According to PBE0-D3(BJ)/SMD//B3LYP-D4, the aqueous cleavage of the Si-O bond of Si(OH)3-OGa(OH)2(H2O) (a cluster model of a silicate of Ga) by HF2⁻ (3 further explicit waters, etchant at 1 mol/L, associative path) (remark: this method missed its lab check; the change with temperature is unreliable; the metal has fewer neighbors than in many solids, so may react far more easily than its film; the metal may hold too few waters; forms with a further bridge, which can be much lower, were left out) has a log₁₀(k_TST/s⁻¹) per bond (80 °C, [etchant] = 1 M) of 6.8. At the LC-ωPBE-D3(BJ)/SMD//B3LYP-D4 level, the aqueous cleavage of the Hf-N bond of Hf(NH2)3-NHHf(NH2)3 (a cluster model of a nitrogen-rich nitride of Hf) by F⁻ (explicit solvation by 3 further H2O, 1 mol dm⁻³ etchant, mechanism in which the metal first coordinates the new ligand) (remark: this method missed its lab check; the change with temperature is unreliable; another path, with a much lower barrier, may be taken instead; the metal has fewer neighbors than in many solids, so may react far more easily than its film; the metal may hold too few waters; ωB97M-V's barriers on metals are below measured ones; forms with a further bridge, which can be much lower, were left out) shows a log₁₀(k_TST/s⁻¹) per bond (80 °C, [etchant] = 1 M) of 4.3. According to ωB97M-V/C-PCM//B3LYP-D4, the aqueous cleavage of the Si-O bond of Si-OH at a corner of the cage Si4O6, whose other corners bear H (a cluster model of SiO2) by water (extra explicit H2O: 3, medium: pure water, mechanism: associative) (remark: this method missed its lab check; the change with temperature is unreliable) has a common logarithm of the transition-state theory (TST) rate per bond per second in pure water at 80 °C of 2.9 and a common logarithm of the transition-state theory (TST) rate per bond per second in pure water at 160 °C of 3.1. At the ωB97M-V/C-PCM//B3LYP-D4 level, the aqueous cleavage of the Al-N bond of AlCl2(H2O)-NH2 (a cluster model of AlN) by H3PO4 (3 further explicit waters, etchant at 1 mol/L, a path on which the metal first binds the new group) (remark: this method missed its lab check; the change with temperature is unreliable; the metal has fewer neighbors than in many solids, so may react far more easily than its film; the metal may hold too few waters; ωB97M-V's barriers on metals are below measured ones) shows a log₁₀(k_TST/s⁻¹) per bond (80 °C, [etchant] = 1 M) of 3.1 and a log₁₀(k_TST/s⁻¹) per bond (160 °C, [etchant] = 1 M) of 5.0. According to PBE0-D3(BJ)/SMD//B3LYP-D4, the aqueous cleavage of the Si-O bond of Si(OSiH3)(OH)2-OH (a cluster model of SiO2) by water (3 further explicit waters, in pure water, associative path) (remark: this method missed its lab check; the change with temperature is unreliable) has a common logarithm of the transition-state theory (TST) rate per bond per second in pure water at 80 °C of -0.5 and a common logarithm of the transition-state theory (TST) rate per bond per second in pure water at 160 °C of 0.1. According to PBE0-D3(BJ)/SMD//B3LYP-D4, the aqueous cleavage of the Si-Si bond of SiH3-SiH3 (a cluster model of silicon) by F⁻ (2 further explicit waters, etchant at 1 mol/L, associative path) (remark: this method missed its lab check; the change with temperature is unreliable; rough, as its top isn't a saddle) has a log₁₀(k_TST/s⁻¹) per bond (80 °C, [etchant] = 1 M) of -0.6. At the r2SCAN-D4/SMD//B3LYP-D4 level, the aqueous cleavage of the Ge-Ge bond of Ge(OH)3-GeH3 (a cluster model of germanium) by OH⁻ with N(CH3)4⁺ (3 further explicit waters, etchant at 1 mol/L, its parts already together, associative path) (remark: this method missed its lab check; the change with temperature is unreliable; ωB97M-V's barriers for Ge and SiGe are far above those from measured etch rates) shows a common logarithm of the transition-state theory (TST) rate per bond per second with 1 molar pre-associated etchant at 80 °C of 3.0. At the r2SCAN-D4/SMD//B3LYP-D4 level, the aqueous cleavage of the Si-O bond of Si(OH)2F-OSiH3 (a cluster model of SiO2) by water (1 further explicit water, in pure water, associative path) (remark: this method missed its lab check; the change with temperature is unreliable) shows a common logarithm of the transition-state theory (TST) rate per bond per second in pure water at 80 °C of 1.2 and a common logarithm of the transition-state theory (TST) rate per bond per second in pure water at 160 °C of 1.7. According to PBE0-D3(BJ)/SMD//B3LYP-D4, the aqueous cleavage of the Si-B bond of SiH2(OH)-BH3⁻ (a cluster model of boron-doped silicon) by HF2⁻ with NH4⁺ (adduct-free direct pathway, 1 M etchant as a preformed complex, 3 added explicit waters) (remark: this method missed its lab check; the change with temperature is unreliable) has a common logarithm of the transition-state theory (TST) rate per bond per second with 1 molar pre-associated etchant at 80 °C of -1.0. According to r2SCAN-D4/SMD//B3LYP-D4, the aqueous acid hydrolysis with H3O⁺ of the Hf–O bond of HfF3–OSi(OH)3 (cluster model of Hf silicate) (hydrolytic pathway, 1 M etchant, 3 added explicit waters) (remark: this method missed its lab check; the change with temperature is unreliable; B3LYP-D4 and ωB97M-V disagree, so the saddle may be misplaced; the metal has fewer neighbors than in many solids, so may react far more easily than its film; the metal may hold too few waters; ωB97M-V's barriers on metals are below measured ones; forms with a further bridge, which can be much lower, were left out) has a log₁₀(k_TST/s⁻¹) per bond (80 °C, [etchant] = 1 M) of 10.1 and a log₁₀(k_TST/s⁻¹) per bond (160 °C, [etchant] = 1 M) of 10.6. At the DLPNO-CCSD(T)/CBS//B3LYP-D4 plus ωB97M-V/SMD solvation level, the SiF2-O Si-O bond of the ring SiF2O(SiH2O) (a strained SiO2 cluster model) cleaved by HF with H3O⁺ in water (extra explicit H2O: 3, etchant: 1 mol/L, preassociated, mechanism: associative) (remark: this method missed its lab check; the change with temperature is unreliable; rough, as its top isn't a saddle) shows a common logarithm of the transition-state theory (TST) rate per bond per second with 1 molar pre-associated etchant at 80 °C of 5.8. According to r2SCAN-D4/SMD//B3LYP-D4, the W–N bond-breaking step in wet etching of surface-oxidized tungsten nitride by aqueous H2O2 (WO2(OH)-NHWO2OH cluster, no O–O scission) (explicit solvation by 3 further H2O, 1 mol dm⁻³ etchant, mechanism in which the metal first coordinates the new ligand) (remark: this method missed its lab check; the change with temperature is unreliable; the metal has fewer neighbors than in many solids, so may react far more easily than its film; the metal may hold too few waters; ωB97M-V's barriers on metals are below measured ones; forms with a further bridge, which can be much lower, were left out) has a log₁₀(k_TST/s⁻¹) per bond (80 °C, [etchant] = 1 M) of 8.8.